DFT results

Compound; Case; Method; Remark; Result
amorphous mixed oxide of indium, gallium and zinc in the atomic proportions 1:3:2; O atom (neighbours Ga at 1.82 Å (which has 4 O), Ga at 1.87 Å (4 O), In at 2.15 Å (5 O)), pristine structure from quench run 7, 1 eV line broadening, absolute energy scale set by the measured peak of ZnO; LAK with a full core hole on r2SCAN geometries; "not checked against measurements; a learned potential made the glass"; "σ_peak (O K-edge absorption, 1st of 3 peaks) 1.11 Mb; absolute height of the 2nd of 3 peaks in the oxygen K-edge absorption spectrum 0.81 Mb; O K-edge NEXAFS cross section at the 3rd of 3 maxima 0.42 Mb"
melt-quenched amorphous InGaZnO4 (quench rate 3 K/ps); O atom (neighbours Ga at 1.83 Å (which has 5 O), In at 2.10 Å (6 O), In at 2.15 Å (5 O)), pristine structure from quench run 7, 1 eV line broadening, absolute energy scale set by the measured peak of ZnO; r2SCAN with half a core hole; "not checked against measurements; a learned potential made the glass"; "σ_peak (O K-edge absorption, 1st of 2 peaks) 0.74 Mb; absolute height of the 2nd of 2 peaks in the oxygen K-edge absorption spectrum 1.06 Mb"
amorphous mixed oxide of indium, gallium and zinc in the atomic proportions 3:1:1; O atom (neighbours Ga at 1.89 Å (which has 4 O), In at 2.17 Å (6 O), In at 2.20 Å (6 O), In at 2.29 Å (5 O)), pristine structure from quench run 6, 1 eV line broadening, absolute energy scale set by the measured peak of ZnO; r2SCAN with a full core hole; "not checked against measurements; a learned potential made the glass"; "σ_peak (O K-edge absorption, 1st of 3 peaks) 0.87 Mb; absolute height of the 2nd of 3 peaks in the oxygen K-edge absorption spectrum 1.02 Mb; O K-edge NEXAFS cross section at the 3rd of 3 maxima 0.46 Mb"
non-crystalline In-Ga oxide of metal composition In:Ga = 1:2; O atom (neighbours Ga at 1.76 Å (which has 4 O), Ga at 1.77 Å (4 O)), pristine structure from quench run 7, 1 eV line broadening, absolute energy scale set by the measured peak of ZnO; LAK with a full core hole on r2SCAN geometries; "not checked against measurements; a learned potential made the glass"; "σ_peak (O K-edge absorption, 1st of 4 peaks) 0.98 Mb; absolute height of the 2nd of 4 peaks in the oxygen K-edge absorption spectrum 0.50 Mb; O K-edge NEXAFS cross section at the 3rd of 4 maxima 0.50 Mb; peak absorption cross section σ_peak at the oxygen K edge (4th peak out of 4) 0.37 Mb"
amorphous In-Zn oxide (In:Zn = 2:1); "O atom (neighbours In at 2.10 Å (which has 3 O), In at 2.10 Å (5 O), In at 2.24 Å (6 O); 2.3 Å from the defect) at an O vacancy (charge 0; the missing O was bonded to 4 In; nearest metals In at 1.4 Å, In at 2.0 Å, In at 2.4 Å, In at 2.8 Å and Zn at 3.7 Å), 1 eV broadening, energy scale calibrated to ZnO's measured peak"; r2SCAN with half a core hole; "not checked against measurements; a learned potential made the glass"; "σ_peak (O K-edge absorption, 1st of 4 peaks) 0.93 Mb; absolute height of the 2nd of 4 peaks in the oxygen K-edge absorption spectrum 0.82 Mb; O K-edge NEXAFS cross section at the 3rd of 4 maxima 0.48 Mb; peak absorption cross section σ_peak at the oxygen K edge (4th peak out of 4) 0.52 Mb"
amorphous mixed oxide of indium, gallium and zinc in the atomic proportions 1:3:6; O atom (neighbours Ga at 1.84 Å (which has 4 O), Ga at 1.89 Å (4 O), Zn at 2.01 Å (5 O)), pristine structure from quench run 5, 1 eV line broadening, absolute energy scale set by the measured peak of ZnO; LAK with a full core hole on r2SCAN geometries; "not checked against measurements; a learned potential made the glass"; "σ_peak (O K-edge absorption, 1st of 3 peaks) 0.92 Mb; absolute height of the 2nd of 3 peaks in the oxygen K-edge absorption spectrum 1.10 Mb; O K-edge NEXAFS cross section at the 3rd of 3 maxima 0.47 Mb"
non-crystalline In-Zn oxide of metal composition In:Zn = 5:1; O atom (neighbours In at 2.10 Å (which has 5 O), In at 2.13 Å (6 O), Zn at 2.14 Å (5 O), In at 2.18 Å (5 O)), pristine structure from quench run 7, 1 eV line broadening, absolute energy scale set by the measured peak of ZnO; r2SCAN with half a core hole; "not checked against measurements; a learned potential made the glass"; "σ_peak (O K-edge absorption, 1st of 4 peaks) 0.97 Mb; absolute height of the 2nd of 4 peaks in the oxygen K-edge absorption spectrum 0.95 Mb; O K-edge NEXAFS cross section at the 3rd of 4 maxima 0.86 Mb; peak absorption cross section σ_peak at the oxygen K edge (4th peak out of 4) 0.55 Mb"
amorphous In-Zn oxide (In:Zn = 1:5); "O atom (neighbours Zn at 2.01 Å (which has 4 O), Zn at 2.02 Å (4 O), In at 2.07 Å (4 O), Zn at 2.13 Å (5 O); 2.55 Å from the defect) at an O vacancy (charge 0; the missing O was bonded to 3 In and 2 Zn; nearest metals In at 1.5 Å, Zn at 2.2 Å, Zn at 2.3 Å, In at 2.6 Å and In at 2.6 Å), 1 eV broadening, energy scale calibrated to ZnO's measured peak"; LAK with a full core hole on r2SCAN geometries; "not checked against measurements; a learned potential made the glass"; "σ_peak (O K-edge absorption, 1st of 3 peaks) 1.04 Mb; absolute height of the 2nd of 3 peaks in the oxygen K-edge absorption spectrum 0.93 Mb; O K-edge NEXAFS cross section at the 3rd of 3 maxima 0.52 Mb"
non-crystalline In-Zn oxide of metal composition In:Zn = 1:3; mean spectrum of 8 random O atoms, pristine structure from quench run 5, 1 eV line broadening, absolute energy scale set by the measured peak of ZnO; r2SCAN with a full core hole; "not checked against measurements; a learned potential made the glass"; cross-section at the top of the only O K-edge NEXAFS peak 0.98 Mb
amorphous form of Ga2O3; O atom (neighbours Ga at 1.85 Å (which has 4 O), Ga at 1.86 Å (4 O), Ga at 1.92 Å (5 O)), pristine structure from quench run 5, 1 eV line broadening, absolute energy scale set by the measured peak of ZnO; r2SCAN with half a core hole; "not checked against measurements; a learned potential made the glass"; "σ_peak (O K-edge absorption, 1st of 2 peaks) 1.12 Mb; absolute height of the 2nd of 2 peaks in the oxygen K-edge absorption spectrum 1.23 Mb"
amorphous mixed oxide of indium, gallium and zinc in the atomic proportions 3:2:1; O atom (neighbours Ga at 1.94 Å (which has 5 O), Ga at 2.08 Å (6 O), In at 2.14 Å (6 O), In at 2.29 Å (6 O)), pristine structure from quench run 5, 1 eV line broadening, absolute energy scale set by the measured peak of ZnO; r2SCAN with a full core hole; "not checked against measurements; a learned potential made the glass"; "σ_peak (O K-edge absorption, 1st of 3 peaks) 1.09 Mb; absolute height of the 2nd of 3 peaks in the oxygen K-edge absorption spectrum 0.94 Mb; O K-edge NEXAFS cross section at the 3rd of 3 maxima 1.01 Mb"
non-crystalline Ga-Zn oxide of metal composition Ga:Zn = 2:1; O atom (neighbours Ga at 1.85 Å (which has 5 O), Ga at 1.86 Å (5 O), Zn at 1.87 Å (4 O)), pristine structure from quench run 2, 1 eV line broadening, absolute energy scale set by the measured peak of ZnO; LAK with a full core hole on r2SCAN geometries; "not checked against measurements; a learned potential made the glass"; "σ_peak (O K-edge absorption, 1st of 3 peaks) 1.19 Mb; absolute height of the 2nd of 3 peaks in the oxygen K-edge absorption spectrum 0.63 Mb; O K-edge NEXAFS cross section at the 3rd of 3 maxima 0.41 Mb"
non-crystalline Ga-Zn oxide of metal composition Ga:Zn = 1:2; O atom (neighbours Zn at 1.94 Å (which has 4 O), Zn at 1.96 Å (4 O), Zn at 2.12 Å (4 O), Zn at 2.12 Å (4 O)), pristine structure from quench run 1, 1 eV line broadening, absolute energy scale set by the measured peak of ZnO; r2SCAN with a full core hole; "not checked against measurements; a learned potential made the glass"; "σ_peak (O K-edge absorption, 1st of 2 peaks) 1.11 Mb; absolute height of the 2nd of 2 peaks in the oxygen K-edge absorption spectrum 0.45 Mb"
non-crystalline In-Ga oxide of metal composition In:Ga = 3:1; "O atom (of a hydroxyl; neighbours Ga at 2.00 Å (which has 6 O), In at 2.14 Å (6 O); H at 0.979 Å; 0.98 Å from the defect) at interstitial H (charge +1; as a hydroxyl; nearest metals Ga at 2.5 Å, In at 2.5 Å, Ga at 2.7 Å, In at 2.7 Å and Ga at 3.0 Å), broadening width 1 eV, energies corrected to reproduce the experimental peak in ZnO"; LAK with a full core hole on r2SCAN geometries; "not checked against measurements; a learned potential made the glass; includes a lasting rearrangement of the glass"; "σ_peak (O K-edge absorption, 1st of 2 peaks) 1.33 Mb; absolute height of the 2nd of 2 peaks in the oxygen K-edge absorption spectrum 1.21 Mb"
non-crystalline Ga-Zn oxide of metal composition Ga:Zn = 5:1; O atom (neighbours Ga at 1.83 Å (which has 4 O), Ga at 1.85 Å (4 O), Zn at 2.04 Å (4 O)), pristine structure from quench run 2, 1 eV line broadening, absolute energy scale set by the measured peak of ZnO; r2SCAN with a full core hole; "not checked against measurements; a learned potential made the glass"; "σ_peak (O K-edge absorption, 1st of 2 peaks) 1.12 Mb; absolute height of the 2nd of 2 peaks in the oxygen K-edge absorption spectrum 0.49 Mb"
amorphous mixed oxide of indium, gallium and zinc in the atomic proportions 1:4:1; O atom (neighbours Ga at 1.81 Å (which has 4 O), Ga at 1.94 Å (6 O), Ga at 1.98 Å (5 O)), pristine structure from quench run 1, 1 eV line broadening, absolute energy scale set by the measured peak of ZnO; r2SCAN with a full core hole; "not checked against measurements; a learned potential made the glass"; "σ_peak (O K-edge absorption, 1st of 3 peaks) 1.10 Mb; absolute height of the 2nd of 3 peaks in the oxygen K-edge absorption spectrum 0.89 Mb; O K-edge NEXAFS cross section at the 3rd of 3 maxima 0.73 Mb"